Compound; Space group; Theory; Result
MnPtGeSi; P21, no. 4; GGA-PBE; V/N 14.4 A^3/atom
Gd2AuBi4; P-4m2, no. 115; GGA-PBEsol; ΔHf -0.62 eV/atom